DFT results

r²SCAN+rVV10 run on LaNiSi (I4₁md, #109), (001) in-plane biaxial strain of -3%, no out-of-plane cell relaxation finished: near-Fermi-level density of states (DOS, window half-width ≈ 0.2 eV) = 0.674 states/eV per atom
PBE run on Fe₃Co₃Mg₂C₂ (P4mm, #99), same cell size and shape as Fe₃Co₃Zn₂C₂ finished: near-Fermi-level density of states (DOS, window half-width ≈ 0.2 eV) = 0.692 states/eV per atom, spin polarization P close to the Fermi level = -58.86 %, maximum site-projected spin moment = 1.331 μB
PBE run on Nb₂WMo (P2/m, #10), biaxially strained by -1.2% in the (100) plane finished: near-Fermi-level density of states (DOS, window half-width ≈ 0.2 eV) = 0.584 states/eV per atom, ⟨v_F⟩ = 6.797 10⁵ m/s
LDA run on Hf2Au (I4/mmm) finished: near-Fermi-level density of states (DOS, window half-width ≈ 0.2 eV) = 0.376 states/eV per atom, ⟨v_F⟩ = 4.784 10⁵ m/s
PBEsol run on TiCoNi₂Al₂ (Amm2, #38) finished: near-Fermi-level density of states (DOS, window half-width ≈ 0.2 eV) = 0.728 states/eV per atom
LDA run on Fe2CoNi (P4/mmm), +0.5% biaxial strain in the (001) plane finished: near-Fermi-level density of states (DOS, window half-width ≈ 0.2 eV) = 1.583 states/eV per atom, ⟨v_F⟩ = 2.113 10⁵ m/s, spin polarization P close to the Fermi level = 37.67 %, maximum site-projected spin moment = 1.752 μB, energy relative to the unstrained structure = 0.496 meV per atom, mean in-plane stress σ_∥ (positive = tensile) = 1.718 GPa
LDA run on rock salt niobium carbide finished: near-Fermi-level density of states (DOS, window half-width ≈ 0.2 eV) = 0.353 states/eV per atom, ⟨v_F⟩ = 8.309 10⁵ m/s
WC run on TiTaO₄ (Cmmm, #65), at 10 gigapascals finished: near-Fermi-level density of states (DOS, window half-width ≈ 0.2 eV) = 0.579 states/eV per atom, maximum site-projected spin moment = 0.000 μB
RPBE run on CoAgCu (P3m1, #156) (remark: not the ground state) finished: near-Fermi-level density of states (DOS, window half-width ≈ 0.2 eV) = 0.810 states/eV per atom, ⟨v_F⟩ = 3.864 10⁵ m/s, spin polarization P close to the Fermi level = -64.17 %, maximum site-projected spin moment = 1.688 μB
PBEsol run on RuNiAl₄ (R3̄m, #166) finished: near-Fermi-level density of states (DOS, window half-width ≈ 0.2 eV) = 0.549 states/eV per atom
LDA run on wilkmanite (Ni3Se4) (C2/m), +3% biaxial strain in the (010) plane finished: near-Fermi-level density of states (DOS, window half-width ≈ 0.2 eV) = 0.629 states/eV per atom
PBE run on rock salt aluminum arsenide finished: near-Fermi-level density of states (DOS, window half-width ≈ 0.2 eV) = 0.396 states/eV per atom, ⟨v_F⟩ = 7.462 10⁵ m/s